DFT results

Task: estimate the r²SCAN+rVV10 result for C substituting for N in Ca2CoNiN2 (P42/mnm) (1 in 8) (remark: doubtful: it includes the strain energy of another functional's geometry).
Answer: substitution energy E_sub 2.13 eV

Task: estimate the DFT-PBEsol result for Co_Pt in ZrPtIn (No. 216) (substitution level 1/8).
Answer: substitution energy E_sub 1.79 eV

Task: estimate the r²SCAN+D4 result for Na_Li (9-fold site) in lithium monophosphide (LiP) (No. 14) (substitution level 1/32).
Answer: substitution energy E_sub 0.52 eV

Q: What does DFT (r2SCAN) give for Gd_Nb in niobium monosulfide (NbS) (No. 156) (substitution level 1/18) (remark: doubtful: it includes the strain energy of another functional's geometry)?
A: The substitution energy E_sub is -1.13 eV.

Q: What does PET-OMat-S+D3(BJ) (machine-learned potential) give for S_Se (site 1 of 3) in Hg4Zn2Se3Te3 (No. 6) (substitution level 1/6)?
A: The substitution energy E_sub is -0.13 eV.

Task: estimate the SevenNet-l3i5 (machine-learned potential) result for F_O (site 4 of 4) in HfSn3O8 (No. 3) (substitution level 1/16).
Answer: substitution energy E_sub -0.11 eV

Q: What does MACE-MPA-0 (machine-learned potential) give for Pt_Ni in Ni2In3 (No. 164) (substitution level 1/12)?
A: The substitution energy E_sub is -0.68 eV.

Q: What does DFT (r2SCAN) give for I_Te in Cs2NaLiTe2 (No. 115) (substitution level 1/8)?
A: The substitution energy E_sub is 1.16 eV.

Task: estimate the PET-OMat-S (machine-learned potential) result for Cd_Ga in Ru3FeGa2 (No. 123) (substitution level 1/8).
Answer: substitution energy E_sub 1.88 eV

Task: estimate the r²SCAN+D3(BJ)-ATM result for Cl_Se (3-fold site) in Bi10Se3 (No. 166) (substitution level 1/12).
Answer: substitution energy E_sub -0.17 eV

Task: estimate the MS0 result for Se_Br in Sr3AsClBr2 (No. 123) (substitution level 1/8) (remark: doubtful: it includes the strain energy of another functional's geometry).
Answer: substitution energy E_sub 1.75 eV

Task: estimate the rev-vdW-DF2 result for Ga_Al (site 2 of 5) in Ti2NbAl9 (No. 12) (substitution level 1/27) (remark: doubtful: it includes the strain energy of another functional's geometry).
Answer: substitution energy E_sub 0.08 eV